DFT results

When trigonal Ta2TiSi3C6 in No. 156 is calculated with LDA, the computed Eg is 0.0 eV.
We ran r2SCAN+rVV10 on orthorhombic Cu4Zn3 in No. 71 (at 2.5 GPa) and found that its computed Eg is 0.0 eV.
When monoclinic C7H5BrO2 in No. 4 is calculated with MS-PBEl, the computed Eg is 2.6 eV.
When tetragonal SiGe7 in No. 115 (+3% uniaxial strain along [001], other dimensions held) is calculated with HSE, the computed Eg is 0.6 eV.